Simulation summary

Crystal, Symmetry, Case, Theory, Remark, Result, experimental value
trigonal KFeO₆I, P312, under 5 GPa, B1WC, -, calculated band gap 2.59 eV, -
tetragonal Y₂PtAuGa₄Al₈, I4/mmm, -, SevenNet-l3i5 (machine-learned potential), -, bulk modulus 93 GPa, -
La3Ni2N6, I4/mmm, at 1.5 GPa, SevenNet-l3i5 (machine-learned potential), -, volume 13.3 Å³ per atom, -
tetragonal DyPtSb, I-4m2, -1% [001] uniaxial strain, MACE-MPA-0 (machine-learned potential), -, volume 23.8 Å³ per atom, -
orthorhombic Al₄Co, Cmmm, -, DFT (r2SCAN), -, density of states within about 0.2 eV of the Fermi level 0.252 states/eV per atom, -
monoclinic Co₂Ni₂AgAl₅, P2/m, same cell size and shape as Co₂Ni₂CuAl₅, DFT-PBEsol, doubtful, spin polarisation near the Fermi level 3.88 %, -
trigonal Hf₄SnS₄Se₆, P3m1, +3% [1-100] uniaxial strain, LC-ωPBE, -, calculated smallest direct gap 6.227 eV, -
beta-cristobalite silica, I-42d, (100)-plane biaxial strain: +1.2%, DFT-PBEsol, doubtful: two programs disagree under PBEsol, hole mass (harmonic mean over directions) 3.319 m_e, -
RbCaSbCl6, P312, -, PET-OMat-S (machine-learned potential), -, elastic constant C44 4.90 GPa; Poisson's ratio (Hill average) 0.331; longitudinal speed of sound in a polycrystal 2.792 km/s; transverse speed of sound in a polycrystal 1.405 km/s; elastic Debye temperature 142.8 K, -
monoclinic Cr₂Pd₃Pt₅, Pm, "AFM, alternating (001) planes", OFR2, -, net magnetic moment 0.00 μB per atom, -
trigonal ZrSn₃S₇Te, P3m1, -0.8% [1-100] uniaxial strain, r2SCAN+rVV10, -, mean transverse strain 0.202 %, -
monoclinic InCu₂SnBi, C2/m, -, DFT-PBEsol, -, elastic Debye temperature 182.2 K, -
cubic LiZrIrSi, F-43m, same cell size and shape as LiTiIrSi, DFT (LDA), -, calculated band gap 1.20 eV, -
C2N2Te3, Pnma, -, r2SCAN0, -, calculated smallest direct gap 3.131 eV, -
rhombohedral lithium aluminate, R3m, -, DFT-PBEsol, -, onset of strong absorption (10 per μm) 4.817 eV; reflectance at 589 nm 9.583 %; refractive index at 589 nm 1.895; extinction coefficient at 589 nm 0.044; refractive index at 193 nm 2.188; extinction coefficient at 193 nm 0.398, "LiAlO2 (phase not stated): refractive index 1.6038 (at 589 nm, least principal value)"
Ti2Si2O7, C2/m, +1.5% uniaxial strain along [010], DFT-PBEsol, -, "density of states within about 0.4 eV of the Fermi level 0.478 states/eV per atom; spin polarisation near the Fermi level 81.05 %; largest spin moment on one atom 0.685 μB; energy relative to the unstrained cell 0.727 meV/atom; uniaxial stress, positive in tension 0.699 GPa", -
tetragonal CrCo₆Sn, P4/mmm, -, rVV10, doubtful, formation energy 0.08 eV per atom, -
trigonal HfZrVS₆, P3m1, -, DFT-PBEsol, -, net magnetic moment 0.11 μB per atom, -
CrB-type scandium monosilicide, -, (100)-plane biaxial strain: +3%, DFT-PBEsol, -, volume 18.3 Å³ per atom, -
monoclinic In₃GaS₄, Cm, (100)-plane biaxial strain: +2%, r2SCAN+D3(BJ), -, longest distance from In to its first shell of neighbours 2.773 Å; strain normal to the (100) plane -1.458 %, -
orthorhombic Sr₂ZrSnO₆, Pmm2, -, SevenNet-l3i5 (machine-learned potential), -, volume 14.3 Å³ per atom, -
CaMn2P2, P-3m1, -, PBEsol+DMFT, -, largest lasting moment of a d shell in the paramagnet 1.751 μB; largest instantaneous moment of a d shell 2.534 μB; mass enhancement of the quasiparticles 3.656, -
PSeCl, P21/m, -, rev-vdW-DF2, -, extinction coefficient at 193 nm 1.862, -
orthorhombic V₂SSe₃, Pmm2, same cell size and shape as Mo₂SSe₃, HISS, -, net magnetic moment 0.33 μB per atom, -